Simulation summary

- In2S5(20-1) surface [C2/m]: r2SCAN+rVV10 ionization energy 5.95 eV
- Zr2RhAu3(001) surface [P4/mmm]: r2SCAN meta-GGA work function 4.49 eV
- Fe3Si2 [R-3m]: r2SCAN meta-GGA shear modulus 95 GPa, Young's modulus 237 GPa
- Y16Al15RhO48 [P-1]: r2SCAN0 density 5.55 g/cm³, energy above competing phases 4 meV/atom
- Mg2CdTeSe2 [Imm2]: r2SCAN+rVV10 net moment 0.00 μB/atom
- wurtzite BeSe: DD-RSH-CAM with spin-orbit coupling theoretical band gap 4.41 eV; vs experiment: BeSe (F-43m): band gap = 4.2 eV
- Ag6GeO4(SO4) [I41/amd]: r2SCAN meta-GGA energy of formation -0.86 eV/atom
- ZrIrCu [Cmcm]: r2SCAN meta-GGA net moment 0.00 μB/atom